Computed values

LiVCoAl (F-43m), +2.4% biaxial strain in the (001) plane / vdW-DF-cx / energy relative to the unstrained cell: 10.65 meV/atom / mean in-plane stress, positive in tension: 6.011 GPa
ZnGeP₂ (P-4m2), +3% biaxial strain in the (001) plane / PET-MAD-S 1.6 (machine-learned potential) / energy relative to the unstrained cell: 12.98 meV/atom / mean in-plane stress, positive in tension: 3.398 GPa
Ti₆SeO₅ (P-62m), +2% biaxial strain in the (10-10) plane / r2SCAN+rVV10 / energy relative to the unstrained cell: 11.78 meV/atom / mean in-plane stress, positive in tension: 8.534 GPa
tellurantimony (Sb₂Te₃), +1.2% shear strain between [1-100] and [11-20] / DFT (LDA) / energy relative to the unstrained cell: 0.421 meV/atom / shear stress: 0.368 GPa
CuCNS (P6₃mc), +0.5% biaxial strain in the (10-10) plane / MACE-MPA-0 (machine-learned potential) / energy relative to the unstrained cell: 0.315 meV/atom / mean in-plane stress, positive in tension: 0.569 GPa
LiCdInSe3 (Cm), -1.2% biaxial strain in the (001) plane / DFT-PBEsol / energy relative to the unstrained cell: 1.250 meV/atom / mean in-plane stress, positive in tension: -0.632 GPa
Y₂RuNiZn (Imm2), -1% biaxial strain in the (001) plane / MACE-MPA-0 (machine-learned potential) / energy relative to the unstrained cell: 1.628 meV/atom / mean in-plane stress, positive in tension: -1.345 GPa
2H-SnS2 (P-3m1), +0.8% biaxial strain in the (10-10) plane / r2SCAN+D3(BJ) / energy relative to the unstrained cell: 0.756 meV/atom / mean in-plane stress, positive in tension: 0.645 GPa
ordered Sn₀.₂₅Si₀.₂₅Ge₀.₅ (P3m1), +3% biaxial strain in the (0001) plane, other dimensions held / DFT-r2SCAN / energy relative to the unstrained cell: 20.94 meV/atom / mean in-plane stress, positive in tension: 4.344 GPa
scheelite-type ScVO₄ (I4₁/a), +1.5% biaxial strain in the (001) plane / SG4 / energy relative to the unstrained cell: 4.343 meV/atom / mean in-plane stress, positive in tension: 4.650 GPa
rock-salt NaCl, +0.8% biaxial strain in the (110) plane / rSCAN / energy relative to the unstrained cell: 0.118 meV/atom / mean in-plane stress, positive in tension: 0.320 GPa
Hf₂S (P6₃/mmc), -1.5% biaxial strain in the (0001) plane / rev-vdW-DF2 / energy relative to the unstrained cell: 6.139 meV/atom / mean in-plane stress, positive in tension: -3.433 GPa
Mg3CdO4 (Pmmm), +1.5% uniaxial strain along [100], other dimensions held / r2SCAN+D3(BJ) / energy relative to the unstrained cell: 2.170 meV/atom / uniaxial stress, positive in tension: 4.441 GPa
Ti₄ZrN₄ (I4/m), -4.5% biaxial strain in the (001) plane / DFT-r2SCAN / energy relative to the unstrained cell: 73.70 meV/atom / mean in-plane stress, positive in tension: -25.16 GPa
ordered AlP₀.₆As₀.₄ (R3m), +2.4% biaxial strain in the (0001) plane, other dimensions held / r2SCAN-L / energy relative to the unstrained cell: 14.85 meV/atom / mean in-plane stress, positive in tension: 4.516 GPa
ordered Ba₀.₅Ca₀.₅As (P-6m2), -1% uniaxial strain along [1-100] / DFT-PBEsol / energy relative to the unstrained cell: 0.560 meV/atom / uniaxial stress, positive in tension: -0.557 GPa
ordered CdS₀.₄Se₀.₆ (R3m), -0.5% biaxial strain in the (0001) plane / PET-OMat-S (machine-learned potential) / energy relative to the unstrained cell: 0.341 meV/atom / mean in-plane stress, positive in tension: -0.405 GPa
Li₂TiN₂ (P-3m1), +2.4% uniaxial strain along [1-100] / DFT-PBEsol / energy relative to the unstrained cell: 5.041 meV/atom / uniaxial stress, positive in tension: 7.911 GPa
RhAg₄ (I4/m), +2.4% uniaxial strain along [001], other dimensions held / PET-OMat-S (machine-learned potential) / energy relative to the unstrained cell: 3.925 meV/atom / uniaxial stress, positive in tension: 3.015 GPa
FeNi₃Al₄ (P4/mmm), -2.4% biaxial strain in the (100) plane / EAM (force field) (remark: doubtful: this method may have relaxed the cell to another structure than the given one) / energy relative to the unstrained cell: -6.253 meV/atom / mean in-plane stress, positive in tension: 4.630 GPa
CaTi2O4-type MgAl₂O₄, +2.25% uniaxial strain along [100] / DFT-PBEsol / energy relative to the unstrained cell: 5.891 meV/atom / uniaxial stress, positive in tension: 9.568 GPa
LuTaS₄ (C2/c), +1.5% uniaxial strain along [001], other dimensions held / optB88-vdW / energy relative to the unstrained cell: 1.269 meV/atom / uniaxial stress, positive in tension: 2.328 GPa
TeS₂ (R-3m), -3% biaxial strain in the (0001) plane / vdW-DF3-opt2 / energy relative to the unstrained cell: 15.91 meV/atom / mean in-plane stress, positive in tension: -3.579 GPa
Pd3Si2 (R-3m), -1.2% biaxial strain in the (0001) plane / DFT-r2SCAN (remark: doubtful) / energy relative to the unstrained cell: 3.068 meV/atom